Simulation summary

* tetragonal lithium aluminium oxide in #141: G0W0 with the Bethe-Salpeter equation (from r²SCAN) lowest direct excitonic transition energy from G₀W₀ and the Bethe–Salpeter equation 9.41 eV, calculated exciton binding energy included in the optical gap 0.56 eV
* orthorhombic potassium orthotungstate in #62: HSE06 calculated VBM–CBM gap 6.22 eV
* tetragonal Ta5Sb4 in #87: r2SCAN shear modulus G 58 GPa, tensile modulus 148 GPa
* Heusler Ni2NbGa in #225: r2SCAN density 8.90 g/cm³, energy relative to the most stable decomposition products 44 meV/atom, E_coh 4.98 eV atom⁻¹, electronic density of states at the Fermi level N(EF) 0.52 per eV per atom
* hexagonal Ho6CoSb2 in #189: r2SCAN density 9.08 g/cm³, energy relative to the most stable decomposition products 24 meV/atom, electronic density of states at the Fermi level N(EF) 0.52 per eV per atom
* rhombohedral Ca3PbFe12Ti16O48 in #146: r²SCAN+U shear modulus G 104 GPa, tensile modulus 266 GPa
* enargite Cu3AsS4: r²SCAN+rVV10 shear modulus G 37 GPa, tensile modulus 97 GPa [experimental value: Cu3AsS4 (phase not stated): shear modulus 47.5 GPa (298 K, ultrasound), Young's modulus 132 GPa (298 K)]
* tetragonal La5PdSe4 in #87: r2SCAN density 6.49 g/cm³, energy relative to the most stable decomposition products 27 meV/atom, E_coh 5.33 eV atom⁻¹, electronic density of states at the Fermi level N(EF) 0.73 per eV per atom
* monoclinic LaRh3Sb2 in #12: r2SCAN bulk modulus B0 138 GPa
* titanium carbosilicide MAX phase: PBEsol bulk modulus B0 197 GPa [experimental value: bulk modulus 190 GPa]
* hexagonal LaMgNi8B2 (11-22) in #191, no spin: r2SCAN γ_surf 2.06 J/m2
* tetragonal Ca2LaGeN in #123: r²SCAN+rVV10 shear modulus G 56 GPa, tensile modulus 134 GPa
* CaZrPt2As2 in P63/mmc, (0001) surface: the study of adsorption in HSE06 (starting from r²SCAN's structures) HSE06 adsorption energy of H -0.29 eV, HSE06 adsorption energy of S -1.369 eV, HSE06 adsorption energy of H relative to that of S 1.08 eV
* tetragonal Hg2SnSiP4 in #82: r²SCAN+rVV10 mean atomic volume 23.0 Å³ per atom
* NdHf4N6 in Cmcm: r2SCAN density 11.17 g/cm³, energy relative to the most stable decomposition products -73 meV/atom, electronic density of states at the Fermi level N(EF) 0.09 per eV per atom
* orthorhombic Ti5Cr in #65: r2SCAN largest site-resolved magnetic moment 3.18 Bohr magnetons, magnetization 0.00 T, Fermi-level spin polarization magnitude 0.00 %, energy gain of the FM state over the most stable alternative spin configuration -48 meV per magnetic atom
* monoclinic Y4Al2O9 in #14, point defect Cu(Al): r²SCAN, against HSE06's band edges donor ionization energy 4.98 eV, acceptor charge transition level referenced to the VBM 2.40 eV, depth of the deepest CTL from the closest band edge 2.40 eV, defect emission peak energy 2.53 eV, classical capture barrier 1.45 eV
* monoclinic Zr2Fe2Ni5 in #12: r2SCAN mean atomic volume 13.1 Å³ per atom
* rhombohedral Ba2HgO3 in #166: HSE06 total magnetic moment per atom 0.00 μB per atom
* orthorhombic AgZnGaSe3 in #20: r2SCAN high-frequency dielectric constant ε∞ (r2SCAN) 7.35
* tetragonal NiCu2Zn (100) in #123, no spin: r2SCAN γ_surf 1.92 J/m2
* monoclinic Nb16V15IO80 in #8: r2SCAN mean atomic volume 16.3 Å³ per atom
* MgCu2-type BaPt2: r²SCAN+rVV10 mean atomic volume 20.9 Å³ per atom
* tetragonal NbW7 (113) in #123: r2SCAN electron work function 4.42 eV